First-principles data

dication [Ga(C2H4N4)(OH)(H2O)4]²⁺ in water, octahedral, singlet, ligand bound by 1 ring N, protonated at ring N; ligand, in any protonation state: 3-amino-1,2,4-triazole; B3LYP-D4/C-PCM with no outer waters; distance from the most positive H to its bonded O atom: 0.973 Å; zero-point energy (ZPE): 504.4 kJ mol⁻¹; coordination number of gallium: 6
Al(111)/wz-Al0.67Sc0.33N(0001)/Al(111) heterostructure under short-circuit conditions, 8 cation planes thick, ordered alloy with zigzag chains of the rarer cation, fcc Al strained to fit the film, abrupt single-domain model, with 1 N added for each outermost cation at its top interface, polarized away from the top interface; r2SCAN+rVV10 (remark: not checked against measurements; an electrode reconstructed; an electrode reconstructed in the reference capacitor); change in the top electron barrier on going from the stoichiometric to the off-stoichiometric interface: 0.54 eV
gas-phase dissociative electron attachment e⁻ + In(allyl) → In⁻ + allyl; B2GP-PLYP-D3(BJ)//ωB97X-D3(BJ) (remark: not checked against measurements; a structure keeps a stray imaginary mode; an atom's spin-orbit lowering may be too small); reaction threshold energy from thermochemistry at 0 K: 1.75 eV
amorphous Al2O3 with 7.2 F per nm², surface Al atom (bonded to F and 4 O, and to N of the adsorbate; 1.7 Å below the adsorbate-free surface's top heavy atom) beside intact adsorbed HNMe2, coverage 0.90 per nm²; r2SCAN ΔSCF on r2SCAN+rVV10 geometries (remark: its lab check passed, but had no case like this; one small patch, and a learned potential made the glass; the surface is metastable, as it has a lower form); Al 2p3/2 core-level shift with respect to the substrate line: 0.41 eV; Al 2p3/2 core-level shift excluding final-state screening, relative to the same line of the substrate: 0.34 eV; final-state contribution to the Al 2p3/2 core-level shift relative to the substrate peak: 0.07 eV
α-Si3N4 (space group P31c), Mg on Si's site, on the 6c site with 4 N neighbours at a mean 1.73 Å; r2SCAN with HSE06 band edges + a polaron self-interaction correction (remark: the host's gap may be too narrow); double acceptor level (-2/-1) above E_v: 1.90 eV; double acceptor level (-2/-1) below E_c: 4.23 eV
aluminium nitride (space group P63mc, No. 186), I2 stacking fault on (0001), ε_⊥ = −3% (tension positive), energies as enthalpies at the resulting constant normal stress; PBEsol on r2SCAN geometries (remark: not checked against measurements); planar fault energy: 305 mJ/m²
non-crystalline In–Ga–Zn oxide with [In]:[Ga]:[Zn] = 5:1:3, O atom (bonded to 1 In, 1 Ga and 1 Zn; 3.25 Å from the defect) at interstitial H (charge +1; as a hydroxyl; nearest metals Ga at 2.4 Å, Zn at 2.5 Å, Zn at 2.6 Å, Zn at 3.1 Å and Ga at 3.2 Å); r2SCAN meta-GGA (remark: not checked against measurements; a learned potential made the glass; includes a lasting rearrangement of the glass; without the cell's charged background, about 0.2 eV higher per unit of positive charge; with the core hole its sign may differ); O 1s XPS binding energy shift (initial-state approximation) referenced to the mean of all O sites in the defect-free film: -0.52 eV; O 1s binding energy shift without final-state effects, relative to the same atom in the absence of the defect: 0.12 eV
H adsorbed on clean W(110), coverage 28.3 nm⁻², 0.85 nm² slab cell; r2SCAN+rVV10 (remark: this method missed its lab check on level shifts); Φ: 4.43 eV; Δφ vs. the unmodified surface: -0.50 eV
gallium(III) arsenide, Ga vacancy, net magnetization 2 μB (q = -1), 1 μB (q = -2); r2SCAN meta-GGA (remark: this method missed its lab check); double acceptor level (-2/-1) above E_v: 0.38 eV; double acceptor level (-2/-1) below E_c: 0.58 eV
Rh adatom on the Al/Rh-terminated (110) surface of CsCl-type RhAl, bulk-terminated surface; r2SCAN meta-GGA (remark: not checked against measurements; uses lower magnetic states in which it wasn't relaxed); effective formation energy for the stoichiometric composition of the bulk at 300 °C, relative to that bulk: 2.05 eV
gas-phase ion-pair formation e⁻ + GeMe2(CF3) → GeMe2⁺ + CF3⁻ + e⁻; PBE0-D3(BJ)//ωB97X-D3(BJ) (remark: not checked against measurements); reaction threshold energy from thermochemistry at 0 K: 8.34 eV
MgAg2In (space group Fm-3m, No. 225); GGA-PBEsol (remark: not checked against measurements; the lattice has imaginary phonons at 295 K in one or more functionals); (ħω_p)²: 58.4 eV²
non-crystalline In–Ga–Zn oxide with [In]:[Ga]:[Zn] = 2:1:2, Zn atom (bonded to 3 O and 1 H; to 4 O without the defect; 1.72 Å from the defect) at an O vacancy holding two H (charge 0; as two H on metals; the missing O was bonded to 1 In, 1 Ga and 2 Zn; nearest metals Zn at 2.0 Å, Zn at 2.0 Å, Ga at 2.5 Å, In at 2.8 Å and Zn at 3.1 Å); r2SCAN meta-GGA (remark: not checked against measurements; a learned potential made the glass; includes a lasting rearrangement of the glass; with the core hole its sign may differ); Zn 1s XPS binding energy shift (initial-state approximation) referenced to the mean of all Zn sites in the defect-free film: 0.38 eV; Zn 1s binding energy shift without final-state effects, relative to the same atom in the absence of the defect: 0.34 eV
hydroxylated monoclinic HfO2(-111), with 2.3 terminal OH and 2.3 bridging OH per nm², S atom (bonded to H and C, and to Hf of the surface; donating an H bond to O) of intact adsorbed PhSH, coverage 0.76 per nm²; r2SCAN ΔSCF on r2SCAN+rVV10 geometries (remark: not checked against measurements); core-level S 2p3/2 binding-energy shift (relative to S bonded to H and C in gaseous PhSH): -1.08 eV; initial-state part of the S 2p3/2 shift (relative to S bonded to H and C in gaseous PhSH): 0.36 eV; final-state (screening) part of the S 2p3/2 shift (relative to S bonded to H and C in gaseous PhSH): -1.44 eV
zirconium mononitride (space group Fm-3m, No. 225), free-standing 0.69 nm thick (100) film, conduction along [011] at 300 K, 3 atomic planes thick; RPBE on rescaled r2SCAN geometries (remark: not checked against measurements); G_ball/W: 8.74 G₀/nm; Sharvin conductance per unit cross section G_Sh/A: 0.978 ×10¹⁵ S/m²; ballistic G/A as a fraction of the bulk value: 0.879; σ/σ_bulk in the constant relaxation time approximation with τ = τ_bulk: 0.781
Ir(CH2CHCH2)2(CH2CCH2) adsorbed on Si-terminated IrSi(011) (axes b < a < c); r2SCAN+rVV10//rev-vdW-DF2 (remark: the same calculation in rev-vdW-DF2 missed its lab check); formation energy relative to Ir(s), CH4(g) and H2(g): 8.03 eV
missing O atom near the interface of amorphous SiO2 with amorphous InGaZnO4, atomistic model 2, 0.5 Å into the amorphous InGaZnO4 from interface 1, total charge +1, reaction: H in the O vacancy → the vacancy + H on a nearby anion; HSE06 hybrid DFT (remark: one path at one site in one model; not checked against measurements); energy barrier from the initial state to the transition state: 2.17 eV; reverse energy barrier: 1.57 eV; energy difference between final and initial states, E_f − E_i: 0.60 eV
breaking of the Si-O bond in a cluster model of SiO2, Si(OSiH3)2(OH)-OSiH3, by HF with H3O⁺ participation in the aqueous phase, 1 M pre-complexed etchant, +3 explicit H2O, associative route; DLPNO-CCSD(T)/CBS//B3LYP-D4 plus ωB97M-V/SMD solvation (remark: this method missed its lab check); largest free energy barrier at 25 °C measured from the reactants or any preceding minimum: 78.2 kJ mol⁻¹; per-bond log10 TST rate (rate in s⁻¹) for 1 M preassociated etchant at T = 25 °C: -0.9
bare C54 TiSi2(001) surface, bis(acetylacetonato)dicarbonylruthenium adsorbed, in-plane cell area 1.57 nm²; optB88-vdW//r2SCAN+rVV10 (remark: not checked against measurements; a lower, reacted state exists; includes a rearrangement of the surface; the adsorbed molecule has a nearly broken bond; the slab has a lower form); adsorption energy for molecular (undissociated) adsorption, negative if favorable: -4.37 eV
zinc-blende GeSi (space group F-43m), Nb on Si's site; HSE06 hybrid DFT; lowest stable defect charge state: -1 e
5-layer stack of BN in Ab Bc Ab Ba Cb stacking, anion positions in capital letters, lowest atomic plane first; r2SCAN+rVV10; lattice parameter fixed to that of the isolated monolayer: 2.498 Å
amorphous In-Ga-Zn oxide (In:Ga:Zn = 3:1:1), Zn atom (bonded to 4 O; 2.77 Å from the defect) at an O vacancy (charge 0; the missing O was bonded to 1 In and 3 Zn; nearest metals In at 1.2 Å, Zn at 2.0 Å, Zn at 2.4 Å, Zn at 2.8 Å and Zn at 3.3 Å); r2SCAN meta-GGA (remark: not checked against measurements; a learned potential made the glass; with the core hole its sign may differ); Zn 1s XPS binding energy shift (initial-state approximation) referenced to the mean of all Zn sites in the defect-free film: 0.32 eV; Zn 1s binding energy shift without final-state effects, relative to the same atom in the absence of the defect: 0.18 eV
reaction of adsorbed MoF6 with adsorbed H to give adsorbed MoF5 and adsorbed HF on Mo(110) pre-covered with 5.3 H atoms per nm², slab cell with a surface area of 1.12 nm²; harmonic transition-state theory on optB88-vdW//rev-vdW-DF2 (remark: the same calculation in rev-vdW-DF2 missed its lab check on clean surfaces' barriers; only an estimate, as no saddle converged; may be too fast, as any rise to the separated fragments isn't counted; further bonds break past the saddle); log10 of the site-normalized forward rate constant in s⁻¹ at unit coverages, 200 °C: 2.9; log10 of the site-normalized forward rate constant in s⁻¹ at unit coverages, 300 °C: 4.7; log10 of the site-normalized forward rate constant in s⁻¹ at unit coverages, 400 °C: 6.0
Ru (0001), bare, reaction Ru(PhEt)(Et-chd) → Ru(PhEt)* + Et-chd* (Ru(PhEt)(Et-chd) = (1-ethyl-1,4-cyclohexadiene)(ethylbenzene)ruthenium) at a full inhibitor layer of aniline (bound by aniline → C6H6N* + ½ H2; 1.9 per nm²), less one molecule per cell,, 1.57 nm² supercell, gas pressure 10 Pa; transition-state theory on r2SCAN+rVV10 (remark: not checked against measurements; a by-product's leaving isn't counted; from a constrained structure, not a true saddle; the product can fall back, so it assumes a further step that takes 1 s; with estimated vibrations); log10 of the net rate per site in s⁻¹ at 150 °C, for this reaction in the absence of competing ones: -9.8; log10 of the net rate per site in s⁻¹ at 250 °C, for this reaction in the absence of competing ones: -5.5; log10 of the net rate per site in s⁻¹ at 350 °C, for this reaction in the absence of competing ones: -4.1
SiH2F2 on the Si-terminated (111) surface of NiSi2; r2SCAN+rVV10//rev-vdW-DF2 (remark: the same calculation in rev-vdW-DF2 missed its lab check on binding energies); harmonic free energy of adsorption at 10 Pa and 200 °C: 0.85 eV; harmonic free energy of adsorption at 10 Pa and 300 °C: 1.06 eV; harmonic free energy of adsorption at 10 Pa and 400 °C: 1.27 eV
gas-phase reaction Al(CH2CHCH2)I2 → AlHI2 + CH2CCH2; rev-vdW-DF2//PBE0-D3(BJ) (remark: the same calculation in ωB97M-V missed its lab check on main-group barriers); enthalpy of activation at 298 K for a single step: 161.7 kJ mol⁻¹
Ag at the Σ3(111)[1-10] symmetric tilt CTB of fcc Cu, substitutional (Cu replaced), solute loading 3.01 atoms per nm²; r2SCAN + Landauer transport (remark: this method missed its lab check on pure metals' clean boundaries; the solute hardly binds there; the solute's site lies off the boundary plane; may not be converged); Δγ_GB (specific resistance change from the clean GB): 0.0294 fΩ m²; Sharvin-corrected specific resistance: 0.0545 fΩ m²; ⟨R⟩, average electron reflection probability: 5.73 %; Landauer conductance per unit cross-sectional area: 1.052 ×10¹⁵ S/m²
tetragonal rutile stannic oxide, F incorporated on the O sublattice adjacent to the Sn vacancy, charge -2, spin 1/2, about C1 symmetry, nucleus: Sn with 6 O at 1.93 to 2.12 Å, 2.1 Å from the atom with the most spin; HSE06 hybrid DFT; Voronoi spin population of the atom: -0.005 electrons; integrated s spin density inside the atomic PAW sphere: -0.004 electrons; p-projected spin magnetization within the atom's PAW sphere: -0.007 electrons; d-orbital spin population in the atom's PAW sphere: -0.001 electrons; f component of the site's PAW-sphere spin magnetisation: 0.002 electrons
HfO2 in the monoclinic P21/c phase, Sc substituting on 12.5% of cation sites and F on 6.25% of anion sites, zero pressure, one Hf28Sc4O60F4 SQS; DFT-LDA (remark: not checked against measurements); total energy relative to the ferroelectric orthorhombic phase (Pca21): -48.5 meV per formula unit
Ta (single atom) / free-standing pristine 1L 1T-PtS2; HSE06+rVV10 on r2SCAN+rVV10 geometries (remark: not checked against measurements); activation energy for penetration of the sheet from the site where it lands: 3.13 eV
a-In2O3, In atom (bonded to 5 O; to 6 O without the defect; 3.84 Å from the defect) at an O vacancy (charge +2; the missing O was bonded to 3 In; nearest metals In at 2.5 Å, In at 2.9 Å, In at 3.2 Å, In at 3.6 Å and In at 3.8 Å); LAK on r2SCAN geometries (remark: such values missed their lab check, which had only other elements; a learned potential made the glass; includes a lasting rearrangement of the glass); quadrupole coupling constant C_Q of ¹¹⁵In: -210 MHz
beta-Ga2O3 (space group C2/m), Fe on Ga's site, octahedral Ga site, neutral, 5 unpaired electrons, 1e20 defects/cm³; r2SCAN + T-matrix and Boltzmann transport (remark: this method missed its lab check; leaves out scattering by the defect's spin or reorientation; the change in the bonds probably reaches beyond the atoms calculated); mean inverse phonon lifetime at 1.5 THz from the defect mass difference alone: 0.017 ns⁻¹; mean inverse phonon lifetime at 2 THz from the defect mass difference alone: 0.061 ns⁻¹; mean inverse phonon lifetime at 3 THz from the defect mass difference alone: 0.30 ns⁻¹; mean inverse phonon lifetime at 4 THz from the defect mass difference alone: 2.4 ns⁻¹; mean inverse phonon lifetime at 6 THz from the defect mass difference alone: 4.6 ns⁻¹